BLYP predicts that RbCd2AsSe (I-4m2) (remark: doubtful: the gap is so narrow that the bands may be crossed or inverted) has a calculated smallest direct gap of 0.211 eV.